Calculated properties

When GdFeSc30Te16Se32 (space group Pmm2, no. 25) is calculated with r2SCAN+rVV10, the shear modulus G is 31 GPa and the elastic modulus is 77 GPa.

We ran LDA on Ce4NiSb4 (space group I-42m) and found that its shear modulus G is 38 GPa and its elastic modulus is 96 GPa.

We ran r2SCAN on Sr2HfGeO6 (space group Fm-3m, no. 225) and found that its shear modulus G is 114 GPa and its elastic modulus is 284 GPa.

When LaLuO3 (space group Cm) is calculated with r2SCAN, the shear modulus G is 56 GPa and the elastic modulus is 149 GPa.

We ran r2SCAN on Ba2PdGe3 (space group P6/mmm, no. 191) and found that its shear modulus G is 30 GPa and its elastic modulus is 76 GPa.

We ran r2SCAN on Ni2Ir3B3 (space group Imm2, no. 44) and found that its shear modulus G is 98 GPa and its elastic modulus is 266 GPa.

When MgHfS2 (space group P6_3/mmc, no. 194) is calculated with r2SCAN, the shear modulus G is 78 GPa and the elastic modulus is 191 GPa.

When Mn3Fe3Si2P (space group P-62m, no. 189) is calculated with r2SCAN, the shear modulus G is 109 GPa and the elastic modulus is 272 GPa.

When KTi5O8 (space group Cm, no. 8) is calculated with r2SCAN, the shear modulus G is 45 GPa and the elastic modulus is 119 GPa.

When Ge7V3O20 (space group Cmmm, no. 65) is calculated with r2SCAN+U, the shear modulus G is 147 GPa and the elastic modulus is 371 GPa.

We ran PBEsol on NaCaMgCo2Ge2 (space group P4/nmm) and found that its shear modulus G is 25 GPa and its elastic modulus is 59 GPa.

We ran r2SCAN on ScAu2 (space group I4/mmm, no. 139) and found that its shear modulus G is 51.8 GPa and its elastic modulus is 137 GPa.

We ran r2SCAN on K2ZnZrSe3S (space group Cm) and found that its shear modulus G is 21 GPa and its elastic modulus is 53 GPa.

We ran r2SCAN on La2CuSiI (space group P6_3/mmc, no. 194) and found that its shear modulus G is 34 GPa and its elastic modulus is 84 GPa.

We ran r2SCAN on Re6C2N (space group Cmcm) and found that its shear modulus G is 262 GPa and its elastic modulus is 651 GPa.

When ScTe (space group P63/mmc) is calculated with r2SCAN+rVV10, the shear modulus G is 35 GPa and the elastic modulus is 90 GPa.

When YIn7O12 (space group R-3, no. 148) is calculated with r2SCAN, the shear modulus G is 66 GPa and the elastic modulus is 176 GPa.

We ran r2SCAN+rVV10 on AgBi2O2(PO4) (space group Pna21) and found that its shear modulus G is 27 GPa and its elastic modulus is 73 GPa.

When cubic trirubidium antimonide (space group Fm-3m, no. 225) is calculated with r2SCAN+rVV10, the shear modulus G is 7 GPa and the elastic modulus is 18 GPa.

When Li8PbBi2ZnO12 (space group P2, no. 3) is calculated with r2SCAN, the shear modulus G is 50 GPa and the elastic modulus is 127 GPa.

We ran r2SCAN+rVV10 on Sr8O7 (space group P4/mmm, no. 123) and found that its shear modulus G is 52 GPa.

We ran r2SCAN on Zn2AuAlSe4 (space group R-3m, no. 166) and found that its shear modulus G is 22 GPa and its elastic modulus is 60 GPa.

We ran r2SCAN on Co2PtGe4As2 (space group P2_1/c, no. 14) and found that its shear modulus G is 76 GPa and its elastic modulus is 190 GPa.

When W2AlGeSi2 (space group Aem2) is calculated with r2SCAN, the shear modulus G is 155 GPa and the elastic modulus is 371 GPa.